Simulation summary

formula & system & functional & bond length from Ti to the ligand's phenolic O [Å] & bond length from Ti to the ligand's ring N [Å] & shortest bond length from Ti to hydroxide [Å] & longest bond length from Ti to hydroxide [Å] & bond length from Ti to water [Å] \\
\hline
aqueous [Ti(C9H6NO)(OH)3(H2O)] & distorted octahedral, singlet, ligand bound by 1 phenolic O and 1 ring N; ligand, in any protonation state: 8-hydroxyquinolinate & B3LYP-D4/C-PCM with no outer waters & 1.970 & 2.266 & 1.844 & 1.862 & 2.311 \\